HSE06 on r²SCAN geometries predicts that an In atom (bonded to 6 O at 2.06 to 2.46 Å) in a-InGaZnO4 (low density, 5.53 g/cc) (defect-free, melt-quenched sample 2) (remark: such values missed their lab check, which had only other elements; a learned potential made the glass; the sign means little, as η is near 1) has a C_Q (e²qQ/h) of ¹¹⁵In of 244 MHz.